Computed values

Sb2SSeTe in P21/m (+3% biaxial strain in the (010) plane) was studied in rVV10, where its energy relative to the unstrained structure equals 7.696 meV atom⁻¹ and its average in-plane normal stress (+ tensile, − compressive) equals 1.179 GPa.
Within GGA-PBEsol, tetragonal AgPbSeF in #129 (-1.5% isotropic strain within the (001) plane) is found to have an energy relative to the unstrained structure of 2.388 meV atom⁻¹ and an average in-plane normal stress (+ tensile, − compressive) of -1.334 GPa.
tetragonal InAl₂PAs₂ in #119 (-3% axial strain in the [110] direction) was studied in TM, where its energy relative to the unstrained structure equals 4.166 meV atom⁻¹ and its stress along the uniaxial loading direction (positive for tension) equals -1.792 GPa.
Within GGA-PBEsol, rock-salt KF (biaxially strained by +1.6% in the (111) plane, cell otherwise fixed) is found to have an energy relative to the unstrained structure of 1.439 meV atom⁻¹ and an average in-plane normal stress (+ tensile, − compressive) of 1.137 GPa.
Within GGA-PBEsol, monoclinic NaAlSe₂ in #5 (uniaxial strain ∥ [010]: +2.4%, transverse dimensions constant) is found to have an energy relative to the unstrained structure of 1.276 meV atom⁻¹ and a stress along the uniaxial loading direction (positive for tension) of 0.454 GPa.
Within PET-OMat-S (machine-learned potential), rhombohedral Mg₂Cd₂HgTe₅ in #160 (-3.6% isotropic strain within the (0001) plane) is found to have an energy relative to the unstrained structure of 19.14 meV atom⁻¹ and an average in-plane normal stress (+ tensile, − compressive) of -2.446 GPa.
hexagonal LaCO₃F in #189 (+3.6% shear deformation between [0001] and [112̄0]) was studied in OFR2, where its energy relative to the unstrained structure equals 1.853 meV atom⁻¹ and its σ_shear equals 1.374 GPa.
Within SCC-DFTB (tight binding), cubic Si in #206 (+1.8% shear deformation between [001] and [110]) is found to have an energy relative to the unstrained structure of 0.929 meV atom⁻¹ and a σ_shear of 0.915 GPa.